Computed values

Crystal	Space group	Method	Remark	Magnetic moment [μB per atom]
V2O11Se3	P21/c, #14	r²SCAN	-	0.00
6H-perovskite Ru2NiBa3O9	-	r²SCAN	-	0.00
B20 CoGe	P213	r²SCAN	the magnetic order is undecided	0.00
Sn2BeMgP4	I-4, #82	HSE06	-	0.00